Crystal  Space group  Theory  Volume [A^3/atom]
tetragonal Ta-Rh-Al compound TaRhAl₂  P4/mmm, tetragonal  r2SCAN  15.1